compound & system & method & mean QTAIM charge q(Al) of 2 atoms 2.9 Å from the centre of the defect [e] & net atomic charge from Bader analysis for one O atom 3.0 Å from the center of the defect [e] & mean QTAIM charge q(O) of 2 atoms 3.1 Å from the centre of the defect [e] & net atomic charge from Bader analysis for one Al atom 3.3 Å from the center of the defect [e] \\
\hline
sapphire (aluminum oxide) & Cl-vacancy pair (Cl_{O}–V_{Al}), defect charge of -2 & r2SCAN meta-GGA & 2.51 & -1.67 & -1.67 & 2.51 \\